Simulation summary

r²SCAN+rVV10 with HSE06 band edges run on SrPTe3 [P21/c], Sr vacancy (remark: further charges may be stable) finished: (0/-1) charge transition level above the VBM = 0.66 eV, (0/-1) charge transition level below the CBM = 1.19 eV, (-1/-2) charge transition level above the VBM = 0.69 eV, (-1/-2) charge transition level below the CBM = 1.16 eV